Simulation summary

formula	symmetry	theory	energy relative to the composition-weighted average of CdZnSe2 and HgZnSe2 in their R3m forms [meV per atom]
monoclinic CdHgZn2Se4	Pm	Stillinger-Weber (force field)	0.134